{"formula": "Cd3S2Se", "sg": "P63mc", "xc": "vdW-DF3-opt1", "remark": "doubtful: it includes the strain energy of another functional's geometry", "formation energy [eV/atom]": -0.67}
{"formula": "rhombohedral Mn₂Fe₃Pd₃", "sg": "R-3m", "xc": "PET-OMat-S (machine-learned potential)", "remark": "not the ground state", "formation energy [eV/atom]": 0.05}
{"formula": "AuCu4Ni2", "sg": "P-1", "xc": "PET-OMat-S (machine-learned potential)", "formation energy [eV/atom]": 0.01}
{"formula": "tetragonal BaTi₂HfO₆", "sg": "P4/mmm", "xc": "SevenNet-0 (machine-learned potential)", "formation energy [eV/atom]": -2.77}